r2SCAN gives Mg on Si's site at the Si core of the basal 90° Shockley partial in SiC [P63mc] (4H polytype, Burgers vector 1/3⟨1-100⟩, line along ⟨11-20⟩, glide plane (0001), core structure: glide set, with the double-period reconstruction, one defect per 12.3 Å of line) (remark: this method missed its lab check in Si) an E_b to the dislocation (E_b > 0 attractive), E_F at midgap, q_core = 0, q_bulk = -2 of 1.52 eV, a binding energy to the dislocation in charge state +1 (positive = attractive) of 3.39 eV, a binding energy to the dislocation in charge state 0 (positive = attractive) of 2.81 eV, a binding energy to the dislocation in charge state -1 (positive = attractive) of 1.58 eV and a binding energy to the dislocation in charge state -2 (positive = attractive) of 1.23 eV.

dielectric-dependent r2SCAN hybrid on r2SCAN geometries predicts that B on Al's site at the Al core of the 90° Shockley partial in AlAs [F-43m] (Burgers vector 1/6⟨112⟩, line along ⟨110⟩, glide plane (111), core structure: glide set, with the double-period reconstruction, one defect per 16.1 Å of line) (remark: the same calculation in r2SCAN missed its lab check in Si) has a binding energy to the dislocation in charge state 0 (positive = attractive) of 0.65 eV.

dielectric-dependent r2SCAN hybrid on r2SCAN geometries predicts that In on Ge's site at the perfect screw dislocation in Ge [Fd-3m] (Burgers vector 1/2⟨110⟩, line along ⟨110⟩, core structure: glide set, reconstructed with a double period, one defect per 16.1 Å of line) (remark: the same calculation in r2SCAN missed its lab check in Si; the clean core has a lower form, which was corrected for; an electronic state is unsure) has a binding energy to the dislocation in charge state -1 (positive = attractive) of 0.38 eV.

r2SCAN gives interstitial Li at the core of the 30° Shockley partial dislocation with P core atoms in indium phosphide [F-43m, #216] (Burgers vector 1/6⟨112⟩, line along ⟨110⟩, glide plane (111), core structure: glide set, with its core atoms paired along the line, one defect per 16.7 Å of line) (remark: this method missed its lab check in Si; only the best place tried, as it's hardly bound or is repelled; includes the potential of a charged line, which depends on the cell) a binding energy to the dislocation in charge state +1 (positive = attractive) of -0.04 eV.

HSE06 on r2SCAN geometries predicts that Al_Si at the 60° perfect dislocation in silicon [Fd-3m, #227] (Burgers vector 1/2⟨110⟩, line along ⟨110⟩, glide plane (111), core structure: glide set, with a 5/7 ring and its core atoms paired along the line, one defect per 15.4 Å of line) (remark: the same calculation in r2SCAN missed its lab check) has a binding energy to the dislocation in charge state -1 (positive = attractive) of 0.82 eV.

HSE06 on r2SCAN geometries gives Ti on Ga's site at the perfect basal screw dislocation in GaN [P63mc] (Burgers vector 1/3⟨11-20⟩, line along ⟨11-20⟩, core structure: shuffle set, in the middle of a six-membered ring, one defect per 12.7 Å of line) (remark: the same calculation in r2SCAN missed its lab check in Si) a binding energy to the dislocation in charge state +1 (positive = attractive) of 0.56 eV.

HSE06 on r2SCAN geometries gives substitutional As on the Ga site at the Ga-core 90° Shockley partial in gallium phosphide [F-43m, #216] (Burgers vector 1/6⟨112⟩, line along ⟨110⟩, glide plane (111), core structure: glide set, with the double-period reconstruction, one defect per 15.4 Å of line) (remark: the same calculation in r2SCAN missed its lab check in Si) a binding energy to the dislocation in charge state 0 (positive = attractive) of 1.55 eV.

HSE06 on r2SCAN geometries predicts that Ga-site Sn at a perfect 60° dislocation with Ga core in gallium arsenide [F-43m, #216] (Burgers vector 1/2⟨110⟩, line along ⟨110⟩, glide plane (111), core structure: glide set, with a 5/7 ring and a single period, one defect per 16.0 Å of line) (remark: the same calculation in r2SCAN missed its lab check in Si; includes the potential of a charged line, which depends on the cell) has an E_b to the dislocation (E_b > 0 attractive), E_F − E_VBM = 0.17 eV of 0.11 eV and an E_b to the dislocation (E_b > 0 attractive), E_F − E_VBM = 1.08 eV of 1.14 eV.

PBEsol gives Sb_Ta at the 1/2⟨111⟩ edge dislocation in tantalum [Im-3m, #229] (b = 1/2⟨111⟩, line direction ⟨112⟩, slip plane (110), defect spacing of 8.0 Å along the line) (remark: the same calculation in r2SCAN missed its lab check) a binding energy to the dislocation (positive = attractive) of 0.27 eV.

r2SCAN predicts that Al-site Ge at the 30° Sb-core Shockley partial in aluminum antimonide [F-43m, #216] (Burgers vector 1/6⟨112⟩, line along ⟨110⟩, glide plane (111), core structure: glide set, with its core atoms paired along the line, one defect per 17.5 Å of line) (remark: this method missed its lab check in Si; the core shifts or is rebuilt, so it depends on the defects' spacing) has a binding energy to the dislocation in charge state 0 (positive = attractive) of 0.19 eV.

r2SCAN on PBEsol geometries gives W-site V at an edge dislocation with b ∥ ⟨100⟩ in tungsten [Im-3m, #229] (⟨100⟩(011) slip system, dislocation line along ⟨011⟩, one defect every 8.9 Å along the dislocation) (remark: this method missed its lab check) a binding energy to the dislocation (positive = attractive) of 0.62 eV.

r2SCAN gives substitutional Mg on the Ga site at the Ga-core 90° Shockley partial in gallium antimonide [F-43m, #216] (Burgers vector 1/6⟨112⟩, line along ⟨110⟩, glide plane (111), core structure: glide set, with the double-period reconstruction, one defect per 17.3 Å of line) (remark: this method missed its lab check in Si; includes the potential of a charged line, which depends on the cell) a binding energy to the dislocation in charge state -1 (positive = attractive) of 0.21 eV.

RPBE on PBEsol geometries predicts that substitutional Os (Pt site) at the 1/2⟨110⟩ dislocation of 60° character in platinum [Fm-3m, #225] (b = 1/2⟨110⟩, line direction ⟨110⟩, slip plane (111), defect spacing of 8.3 Å along the line) (remark: the same calculation in r2SCAN missed its lab check in other metals; only the best place tried, as it's hardly bound or is repelled) has a binding energy to the dislocation (positive = attractive) of 0.00 eV.

r2SCAN gives Lomer edge dislocation with an N interstitial in carbon [Fd-3m, #227] (Burgers vector 1/2⟨110⟩, line along ⟨110⟩, glide plane (001), core structure: 5/7 ring, one defect per 10.1 Å of line) (remark: this method missed its lab check in Si; the crystal between the cell's cores is strongly sheared) an E_b to the dislocation (E_b > 0 attractive), E_F at midgap, q_core = -1, q_bulk = 0 of 7.37 eV, a binding energy to the dislocation in charge state 0 (positive = attractive) of 6.79 eV and a binding energy to the dislocation in charge state -1 (positive = attractive) of 8.65 eV.